First-principles data

TiAl(101) on AlF3(01−12) (rhombohedral trifluoride structure) by r²SCAN+rVV10 (remark: this method failed a lab check: a work of adhesion's change between two substrates) → work of separation W<sub>sep</sub> 0.850 J m⁻², W<sub>ad</sub> (capped at 2γ_metal) 0.848 J m⁻², contact angle (CA) 126 deg
CaO(100) grown on YPtSb(100) by r²SCAN+rVV10 → work of separation W<sub>sep</sub> 0.693 J m⁻², shortest film–substrate distance 2.21 Å, interface dipole potential -1.39 eV
GaGeTe(0001) grown on MgF<sub>2</sub>(101) by r²SCAN+rVV10 → work of separation W<sub>sep</sub> 0.221 J m⁻², shortest film–substrate distance 3.14 Å, interface dipole potential -0.107 eV
CdSnAs<sub>2</sub>(110) grown on cubic CdSe(110) by r²SCAN+rVV10 → work of separation W<sub>sep</sub> 1.07 J m⁻², shortest film–substrate distance 2.58 Å, interface dipole potential -0.221 eV